Simulation summary

clean Mo(110) vs. a-Si3N4 bearing 4.3 NH2/nm² and 4.3 NH/nm², initial uptake of MoCl5 after the inhibitor butanoic acid (100 Pa; a full layer wherever it stays), precursor gas at 10 Pa
functional: transition-state theory on r2SCAN+rVV10 (no better than guessing on published processes)
remark: this method missed its lab check on sticking probabilities; first steps on ideal surfaces, not a film's selectivity; one patch of a glass that a learned potential made; the limits are for a further step that takes 1 s or no time; the slab has a lower form; this approach missed its lab check on selectivity; uptake on Si3N4 is rough
lower bound on log10 of the ratio of uptake rates, Mo(110) to Si3N4, at 250 °C: 17.2
upper estimate of log10 of the uptake rate on Mo(110) relative to Si3N4 at 250 °C: 18.3